Compound; Method; Interface energy [J/m²]
PtGe2/Ga2AsP(001) contact; r2SCAN; 0.88
Ti2Ga3 on BeTe(001); r2SCAN; 0.92
Ni5Ga3/InGaAs2(001) contact; r2SCAN; 1.00
LaTe/AlGaSb2(001) contact; r2SCAN; -0.05